DFT results

Li2 O4 Ti1 V1 [P2/m, No. 10] was studied in r²SCAN+U, where its theoretical density equals 4.04 g/cm^3 and its formation energy ΔE_cp relative to the most competing phases equals 11 meV per atom. Cl1 Cu1 Se2 Si1 [Pmn21, No. 31] was studied in r²SCAN+D4, where its theoretical density equals 4.10 g/cm^3. Al3 Ca2 Mg1 [R-3m, No. 166] was studied in PBEsol, where its formation energy equals -0.26 eV/atom. Within r2SCAN, P2 Sr1 Tc2 [I4/mmm, No. 139] is found to have a magnetic moment per atom of 0.17 μ_B/atom.